Computed values

Calculations on ZrRuAl [Cmcm] with LDA yield an average DOS within approximately ±0.2 eV of the Fermi level of 0.582 states/eV per atom.